Calculated properties

monoclinic InTeBr [P2₁/c, monoclinic]; r²SCAN+rVV10; density-of-states mass of the electrons: 1.34 mₑ; electron mass in the lightest direction: 0.45 mₑ; electron mass in the heaviest direction: 2.15 mₑ; electrons' distance to the next band at their edge: 0.07 eV; density-of-states mass of the holes: 1.02 mₑ; hole mass in the lightest direction: 0.36 mₑ
BaMn2Bi2 [I4/mmm]; r²SCAN; density-of-states mass of the electrons: 0.84 mₑ; electron mass in the lightest direction: 0.35 mₑ; electron mass in the heaviest direction: 0.75 mₑ; electrons' distance to the next band at their edge: 0.22 eV; density-of-states mass of the holes: 1.72 mₑ; hole mass in the lightest direction: 0.25 mₑ
tetragonal KMnP [P4/nmm, tetragonal]; r²SCAN+rVV10; density-of-states mass of the electrons: 3.71 mₑ; electron mass in the lightest direction: 1.44 mₑ; electron mass in the heaviest direction: 1.60 mₑ; electrons' distance to the next band at their edge: 0.00 eV; density-of-states mass of the holes: 2.84 mₑ; hole mass in the lightest direction: 0.51 mₑ
orthorhombic Cs₂AsP₂ [Fmmm, orthorhombic]; r²SCAN; density-of-states mass of the electrons: 1.285 mₑ; electron mass in the lightest direction: 0.76 mₑ; electron mass in the heaviest direction: 2.03 mₑ; electrons' distance to the next band at their edge: 0.49 eV; density-of-states mass of the holes: 0.981 mₑ; hole mass in the lightest direction: 0.562 mₑ
trigonal InSiHS [P-3m1, trigonal]; r²SCAN+rVV10; density-of-states mass of the electrons: 0.50 mₑ; electron mass in the lightest direction: 0.26 mₑ; electron mass in the heaviest direction: 40.04 mₑ; electrons' distance to the next band at their edge: 0.46 eV; density-of-states mass of the holes: 1.61 mₑ; hole mass in the lightest direction: 0.34 mₑ
monoclinic KMn₂SbSe [C2/m, monoclinic]; r²SCAN+rVV10; density-of-states mass of the electrons: 2.04 mₑ; electron mass in the lightest direction: 1.22 mₑ; electron mass in the heaviest direction: 1.44 mₑ; electrons' distance to the next band at their edge: 0.24 eV; density-of-states mass of the holes: 2.68 mₑ; hole mass in the lightest direction: 0.24 mₑ
tetragonal PaNS [P4/nmm, tetragonal]; r²SCAN+D4; density-of-states mass of the electrons: 0.91 mₑ; electrons' least distance to the next band, among the states near their edge: 0.56 eV; electron mass in the lightest direction: 0.70 mₑ; electron mass in the heaviest direction: 1.71 mₑ; electrons' distance to the next band at their edge: 0.66 eV; density-of-states mass of the holes: 0.47 mₑ
AgSbSe2 [C2/c]; r²SCAN; density-of-states mass of the electrons: 1.23 mₑ; electron mass in the lightest direction: 0.37 mₑ; electron mass in the heaviest direction: 3.38 mₑ; electrons' distance to the next band at their edge: 0.11 eV; density-of-states mass of the holes: 1.68 mₑ; hole mass in the lightest direction: 0.53 mₑ
CdI2-type hafnium disulfide; r²SCAN+rVV10; density-of-states mass of the electrons: 2.17 mₑ; electron mass in the lightest direction: 0.48 mₑ; electron mass in the heaviest direction: 2.48 mₑ; electrons' distance to the next band at their edge: 3.00 eV; density-of-states mass of the holes: 2.91 mₑ; hole mass in the lightest direction: 0.33 mₑ
monoclinic Sr₃Mn₄Hg₂P₆ [C2/m, monoclinic]; r²SCAN+rVV10; density-of-states mass of the electrons: 2.39 mₑ; electron mass in the lightest direction: 1.01 mₑ; electron mass in the heaviest direction: 1.64 mₑ; electrons' distance to the next band at their edge: 0.02 eV; density-of-states mass of the holes: 0.58 mₑ; hole mass in the lightest direction: 0.16 mₑ
AgZnInSe3 [Cm]; r²SCAN+rVV10; density-of-states mass of the electrons: 0.08 mₑ; electron mass in the lightest direction: 0.08 mₑ; electron mass in the heaviest direction: 0.10 mₑ; electrons' distance to the next band at their edge: 2.38 eV; density-of-states mass of the holes: 2.16 mₑ; hole mass in the lightest direction: 0.26 mₑ
orthorhombic vanadium oxydibromide (VOBr₂) [Immm, orthorhombic]; r²SCAN+rVV10; density-of-states mass of the electrons: 1.46 mₑ; electron mass in the lightest direction: 0.37 mₑ; electron mass in the heaviest direction: 19.08 mₑ; electrons' distance to the next band at their edge: 0.14 eV; density-of-states mass of the holes: 2.11 mₑ; hole mass in the lightest direction: 1.21 mₑ
monoclinic RbCrSnS₄ [Pm, monoclinic]; r²SCAN+rVV10; density-of-states mass of the electrons: 0.99 mₑ; electron mass in the lightest direction: 0.41 mₑ; electron mass in the heaviest direction: 5.41 mₑ; electrons' distance to the next band at their edge: 1.16 eV; density-of-states mass of the holes: 3.47 mₑ; hole mass in the lightest direction: 0.46 mₑ
cubic HgAl₂S₄ [Fd-3m, cubic]; r²SCAN; density-of-states mass of the electrons: 0.16 mₑ; electron mass in the lightest direction: 0.17 mₑ; electron mass in the heaviest direction: 0.17 mₑ; electrons' distance to the next band at their edge: 0.39 eV; density-of-states mass of the holes: 4.68 mₑ; hole mass in the lightest direction: 0.70 mₑ
rhombohedral silver iodide (AgI) [R3m, rhombohedral]; r²SCAN+D4; density-of-states mass of the electrons: 0.25 mₑ; electrons' least distance to the next band, among the states near their edge: 1.40 eV; electron mass in the lightest direction: 0.25 mₑ; electron mass in the heaviest direction: 0.27 mₑ; electrons' distance to the next band at their edge: 1.47 eV; density-of-states mass of the holes: 2.68 mₑ [measured: AgI (phase not stated): electron mass = 0.53 m_e (weighted average over directions)]
trigonal Sr₃HgTa₂O₉ [P-3m1, trigonal]; r²SCAN; density-of-states mass of the electrons: 0.69 mₑ; electron mass in the lightest direction: 0.54 mₑ; electron mass in the heaviest direction: 0.83 mₑ; electrons' distance to the next band at their edge: 0.76 eV; density-of-states mass of the holes: 6.19 mₑ; hole mass in the lightest direction: 0.95 mₑ
rhombohedral HgSn(BO₃)₂ [R-3, rhombohedral]; r²SCAN; density-of-states mass of the electrons: 0.46 mₑ; electron mass in the lightest direction: 0.39 mₑ; electron mass in the heaviest direction: 0.65 mₑ; electrons' distance to the next band at their edge: 3.48 eV; density-of-states mass of the holes: 5.65 mₑ; hole mass in the lightest direction: 1.51 mₑ
rhombohedral cadmium chloride (CdCl₂) [R-3m, rhombohedral]; r²SCAN+rVV10; density-of-states mass of the electrons: 0.378 mₑ; electron mass in the lightest direction: 0.368 mₑ; electron mass in the heaviest direction: 0.424 mₑ; electrons' distance to the next band at their edge: 2.61 eV; density-of-states mass of the holes: 11.72 mₑ; hole mass in the lightest direction: 1.048 mₑ
monoclinic ZrGeTe₃Se [P2₁/m, monoclinic]; r²SCAN+rVV10; density-of-states mass of the electrons: 0.31 mₑ; electron mass in the lightest direction: 0.14 mₑ; electron mass in the heaviest direction: 1.42 mₑ; electrons' distance to the next band at their edge: 0.67 eV; density-of-states mass of the holes: 1.14 mₑ; hole mass in the lightest direction: 0.16 mₑ
cubic double perovskite strontium gallium tantalate; r²SCAN; density-of-states mass of the electrons: 3.65 mₑ; electron mass in the lightest direction: 1.45 mₑ; electron mass in the heaviest direction: 1.45 mₑ; electrons' distance to the next band at their edge: 0.00 eV; density-of-states mass of the holes: 5.40 mₑ; hole mass in the lightest direction: 1.88 mₑ
trigonal CsHgBrCl₂ [P3₂21, trigonal]; r²SCAN+rVV10; density-of-states mass of the electrons: 0.55 mₑ; electron mass in the lightest direction: 0.54 mₑ; electron mass in the heaviest direction: 0.56 mₑ; electrons' distance to the next band at their edge: 2.13 eV; density-of-states mass of the holes: 2.71 mₑ; hole mass in the lightest direction: 1.23 mₑ
cubic copper vanadium selenide (Cu₃VSe₄) [P-43m, cubic]; r²SCAN; density-of-states mass of the electrons: 4.104 mₑ; electron mass in the lightest direction: 2.03 mₑ; electron mass in the heaviest direction: 2.03 mₑ; electrons' distance to the next band at their edge: 0.27 eV; density-of-states mass of the holes: 1.829 mₑ; hole mass in the lightest direction: 0.76 mₑ
chalcopyrite CdGeP2 [I-42d]; r²SCAN+rVV10; density-of-states mass of the electrons: 0.11 mₑ; electron mass in the lightest direction: 0.11 mₑ; electron mass in the heaviest direction: 0.13 mₑ; electrons' distance to the next band at their edge: 0.28 eV; density-of-states mass of the holes: 0.35 mₑ; hole mass in the lightest direction: 0.22 mₑ
FeOCl-type titanium nitride bromide; r²SCAN+D4; density-of-states mass of the electrons: 1.26 mₑ; electrons' least distance to the next band, among the states near their edge: 1.26 eV; electron mass in the lightest direction: 0.23 mₑ; electrons' distance to the next band at their edge: 1.38 eV; density-of-states mass of the holes: 1.16 mₑ; holes' least distance to the next band, among the states near their edge: 0.17 eV